Sn2BiNbO6, 2D form
functional: HSE06
calculated minimum direct band gap: 3.852 eV